Calculated properties

2H-WSe2 [P63/mmc], nickel atom occupying a tungsten lattice site (Ni(W)) / DFT-HSE06 (remark: further charges may be stable) / zero phonon line (electron capture at charge 0) 0.88 eV / relaxation energy (electron capture at charge 0) 0.06 eV / emission peak if radiative (electron capture at charge 0) 0.81 eV / emission width at 300 K (electron capture at charge 0) 0.14 eV
As1 Ca1 [P-62m], tin atom occupying an arsenic lattice site (Sn(As)), site 4h at 1/3 2/3 0.22 / DFT-HSE06 (remark: further charges may be stable) / transition level above valence band (+1/0) 0.12 eV / transition level below conduction band (+1/0) 0.27 eV